With HISS, we obtain for a neutral S vacancy (next to 2 Ti and 1 Zr) in a sheet of Zr2TiS6 (27-atom cell) (remark: doubtful) an ionization potential (IP) of 6.30 eV.